rock-salt ZnO (Fm-3m, #225) by r²SCAN → density 6.96 g/cm³, energy above competing phases 103 meV/atom, cohesive energy 3.69 eV/atom [expt.: density 6.91 g/cm³ (rock salt); ZnO (wurtzite, P63mc): cohesive energy 3.76 eV per atom]
Ti3ScO (Pm-3m, #221) by r²SCAN → density 4.47 g/cm³, energy above competing phases 220 meV/atom, cohesive energy 5.25 eV/atom, states at Fermi level 1.01 per eV per atom
ThBaCl6 (P-6, #174) by r2SCAN+rVV10 → density 4.27 g/cm³, energy above competing phases 9 meV/atom, cohesive energy 4.80 eV/atom
ordered In0.25Ga0.75N (Cm, #8) by r²SCAN → density 6.37 g/cm³, energy above competing phases 55 meV/atom, cohesive energy 4.22 eV/atom
Na4AlTiSi2O12P (Cc, #9) by r²SCAN → density 3.12 g/cm³, energy above competing phases 37 meV/atom, cohesive energy 5.61 eV/atom
MoGd2O6 (C2/c, #15) by r²SCAN → density 7.06 g/cm³, energy above competing phases -51 meV/atom, cohesive energy 6.56 eV/atom
Y7Au3 (P63mc) by r²SCAN → density 7.14 g/cm³, energy above competing phases 41 meV/atom, cohesive energy 4.51 eV/atom, states at Fermi level 0.88 per eV per atom
MoVGaO7 (P-1, #2) by r2SCAN+U → density 3.91 g/cm³, energy above competing phases 2 meV/atom
AlZnAsS (Pmn2_1, #31) by r2SCAN+rVV10 → density 3.94 g/cm³, cohesive energy 3.67 eV/atom
BiGeTe3 (P-31m, #162) by r2SCAN+D4 → density 6.40 g/cm³, energy above competing phases -33 meV/atom
ZrUC2 (R-3m, #166), spin polarization neglected by r²SCAN → density 10.39 g/cm³, cohesive energy 7.22 eV/atom, states at Fermi level 0.648 per eV per atom
Ti2MnCaO6 (R3, #146) by r2SCAN+U → density 4.15 g/cm³, energy above competing phases 23 meV/atom
LuPr15I16O80 (C2, #5) by r²SCAN → density 5.61 g/cm³, energy above competing phases 59 meV/atom
Co6Y12Si (Im-3, #204) by r²SCAN → density 5.36 g/cm³, energy above competing phases 47 meV/atom, cohesive energy 4.48 eV/atom, states at Fermi level 0.52 per eV per atom
Rh3Ni2Hf3B (P-62m, #189) by r²SCAN → density 12.70 g/cm³, energy above competing phases 13 meV/atom, cohesive energy 6.48 eV/atom, states at Fermi level 0.30 per eV per atom
olivine-type Ca2SiSe4 by r²SCAN → density 3.54 g/cm³, energy above competing phases 1 meV/atom, cohesive energy 4.26 eV/atom
Sc2MnO4 (Imma, #74) by r²SCAN → density 4.05 g/cm³, energy above competing phases 88 meV/atom, cohesive energy 6.45 eV/atom
Li3NdP2 (P-3m1) by HSE → density 3.71 g/cm³, energy above competing phases -15 meV/atom
Pt3CoO6 (Cmmm, #65) by r2SCAN+U → density 11.00 g/cm³, energy above competing phases -35 meV/atom
Nb2CS MAX phase by r²SCAN → density 6.91 g/cm³, energy above competing phases 18 meV/atom, cohesive energy 6.80 eV/atom, states at Fermi level 0.44 per eV per atom
Sn2CuSb3 (R3m, #160) by r2SCAN+rVV10 → density 7.17 g/cm³, energy above competing phases 102 meV/atom, cohesive energy 3.15 eV/atom, states at Fermi level 0.43 per eV per atom
In3CuSe5 (P1, #1) by r2SCAN+rVV10 → density 5.55 g/cm³, energy above competing phases 4 meV/atom, cohesive energy 3.45 eV/atom
antiperovskite K3OBr by r²SCAN → density 2.53 g/cm³, energy above competing phases 2 meV/atom, cohesive energy 2.85 eV/atom
ordered Hg0.5Zn0.5SnAs2 (I-4, #82) by r2SCAN+rVV10 → density 6.30 g/cm³, energy above competing phases 14 meV/atom, cohesive energy 2.84 eV/atom, states at Fermi level 0.00 per eV per atom